First-principles data

1. gaseous CFCl3⁻, doublet, much stretched, anion of: trichlorofluoromethane: ωB97X-D3(BJ) zero-point vibrational energy 0.239 eV, smallest harmonic wavenumber 65 cm^-1, largest harmonic wavenumber 1091 cm^-1
2. gaseous GeBrI2⁺, singlet, cation of: bromodiiodogermyl radical: ωB97X-D3(BJ) zero-point vibrational energy 0.076 eV
3. gaseous MoCl2(NCMe)⁺, quartet, rearranged, cation of: (acetonitrile)dichloromolybdenum: ωB97X-D3(BJ) zero-point vibrational energy 1.350 eV
4. gaseous RuF2(CO)2⁻, doublet, anion of: dicarbonyldifluororuthenium: ωB97X-D3(BJ) zero-point vibrational energy 0.558 eV, smallest harmonic wavenumber 56 cm^-1, largest harmonic wavenumber 2084 cm^-1
5. gaseous Ca(O2CH)2, name: bis(formato)calcium: ωB97X-D3(BJ) zero-point vibrational energy 1.276 eV
6. gaseous BBrI⁻, singlet, anion of: bromoiodoboron: ωB97X-D3(BJ) zero-point vibrational energy 0.059 eV
7. gaseous RuHF3, name: trifluorohydridoruthenium: ωB97X-D3(BJ) (remark: a ground state's spin is unsure) zero-point vibrational energy 0.401 eV, smallest harmonic wavenumber 176 cm^-1, largest harmonic wavenumber 2356 cm^-1
8. gaseous PhSH, name: benzenethiol: ωB97X-D3(BJ) zero-point vibrational energy 2.744 eV